First-principles data

We ran RPBE on simple cubic bismuth (at 0.5 GPa) and found that its electronic DOS g(E_F) is 0.577 states/eV per atom, its mean Fermi speed is 16.57 10⁵ m/s, its Hill shear modulus is 17.52 GPa, its Hill Young's modulus E_H is 46.56 GPa, its elastic modulus C11 is 119.0 GPa and its elastic modulus C12 is 8.53 GPa. When Bi (R-3m) at ambient pressure is measured, the shear modulus is 12 GPa (cast). When Bi (rhombohedral, R-3m) at ambient pressure is measured, the Young's modulus is 32 GPa.